benzaldehyde adsorbed on Si0.5Ge0.5(100)-(2×1), with one H on each dimer atom, coverage 0.82 per nm², intact | r²SCAN+rVV10 (remark: one random arrangement of the alloy; at best metastable, as a reacted form is lower in r2SCAN+rVV10) | min. nonbonded d(O···Si), O in adsorbate, Si in surface 3.15 Å
EtOH adsorbed on Si(110), with one H on each top Si atom, adsorbed without dissociation, 0.80/nm² | r²SCAN+rVV10 | min. nonbonded d(O···Si), O in adsorbate, Si in surface 3.31 Å